DFT results

Within HLE17, Cr$_5$Ir (No. 123) is found to have a density of states within about 0.2 eV of the Fermi energy of 0.999 states/eV per atom, a spin polarization ratio near the Fermi energy of 35.66 % and a largest atomic spin magnetic moment of 3.875 μB. Within HISS+SOC, AuCu2Te6 (P-31m, No. 162) is found to have a density of states within about 0.2 eV of the Fermi energy of 0.409 states/eV per atom.